Calculated properties

CCHC* → CHC* + C* on O/Rh(211) (O precoverage = 19.7 nm⁻²), 1.07 nm² cell
functional: RPBE//rev-vdW-DF2
remark: the surface itself rearranges; may include a further rebuilding of the surface
TS energy shift, covered minus clean surface, gas-referenced: 3.52 eV

m-zirconium oxide, defect pair of germanium at the zirconium position and gallium at the zirconium position, charge -1, atom: Ge with 6 O at 1.87 to 2.28 Å, part of the defect
functional: PBEsol ΔSCF on r2SCAN geometries
remark: such values missed their lab check
Ge 2p XPS chemical shift vs. Ge on the Zr site (q = 0): -0.21 eV